AlGaIn2O6 (P-6m2), under an applied pressure of 3 GPa | HSE06@PBE | calculated min. direct gap: 3.605 eV